{"formula": "amorphous InGaZnO4 of low density (5.53 g/cm³)", "case": "O atom (bonded to 1 In and 2 Ga; 3.45 Å from the defect) at interstitial H (charge -1; as a hydroxyl; nearest metals Zn at 2.4 Å, Zn at 2.5 Å, Zn at 2.6 Å, In at 3.3 Å and Ga at 3.4 Å)", "xc": "r2SCAN", "remark": "such values missed their lab check; a learned potential made the glass; it may ionize in a larger cell; metals trap two of the electrons, and in HSE06 such forms are almost never as stable as charge +1; includes a lasting rearrangement of the glass; the sign means little, as η is near 1", "C_Q(¹⁷O) [MHz]": 4.44, "ηQ": 0.90}